GaTa$_{2}$C MAX phase in P6$_{3}$/mmc, #194, Pb substitutional on Ta (Pb$_{\mathrm{Ta}}$), 1 in 16 | DFT (r2SCAN) | density of states within about 0.4 eV of the Fermi energy: 0.357 states/eV per atom
Ag2MnI4 in P-42m, Cu substituting for Mn, 1 in 4 | rVV10 | max. atomic spin moment m$_{s}$: 4.336 μB
θ-MnN in I4/mmm, Cr substituting for Mn, 1 in 16 | hybrid DFT (HSE06) | substitution energy E$_{sub}$: -0.8 eV
SnSi$_{3}$(100) slab in Pmmn, #59, 6.0 Å film, hydrogen-capped | hybrid DFT (HSE06) | theoretical minimum vertical band gap: 2.127 eV
CdHg3ZnTe5 in C2, Bi substituting for Hg (site 2 of 3), 1 in 9 | DFT (LDA) | theoretical largest E$_{g}$ near the Fermi energy: 0.231 eV | theoretical HOMO-LUMO energy gap ΔE$_{HL}$: 0.000 eV
Cr$_{2}$Hf$_{3}$N$_{5}$ in I4/mmm, #139 | DFT-PBEsol | net magnetization: 0.5 Bohr magnetons per atom
RhPd3As8 in R-3, (0001) surface, 10.4 Å film | DFT (LDA) (remark: doubtful: the cells may differ in a second way, such as a distortion that only some of them made, so their differences needn't come from the stated change) | density of states within about 0.2 eV of the Fermi energy: 0.478 states/eV per atom
CrNbP in P31m, #157, Cl substitutional on P (Cl$_{\mathrm{P}}$) (next to 6 Cr and 3 Nb), 1 in 9 | PBEsol+DMFT | max. long-lived d moment (PM state): 1.223 μB | max. d-shell μ$_{inst}$: 2.345 μB
In$_{3}$Se$_{4}$ in R$\bar{3}$m, #166, Ti substitutional on In (Ti$_{\mathrm{In}}$) (3-fold site), 1 in 12 | PET-OMat-S (machine-learned potential) (remark: doubtful: it includes the strain energy of another functional's geometry) | substitution energy E$_{sub}$: -1.2 eV
SnZrSe$_{4}$ in P2$_{1}$/m, #11 | rVV10 (remark: doubtful: the gap is so narrow that the bands may be inverted) | harmonic average of the effective mass of holes over crystal directions: 0.289 m_e
Pt$_{4}$HfS$_{2}$Se$_{8}$, Sb substitutional on Se (Sb$_{\mathrm{Se}}$) (site 6 of 8) in a sheet, 1 in 16 | hybrid DFT (HSE06) | theoretical HOMO-LUMO energy gap ΔE$_{HL}$: 0.000 eV
SnSb$_{4}$Se$_{7}$ in P2$_{1}$/m, #11, Al substitutional on Sn (Al$_{\mathrm{Sn}}$), 1 in 4 | r2SCAN+rVV10 | cell length a: 11.67 angstrom | cell length b: 4.051 angstrom | c: 14.61 angstrom | mean dopant–neighbour distance over the 3 closest atoms: 2.497 angstrom | ΔV$_{atom}$/V$_{atom}$: 0.025 %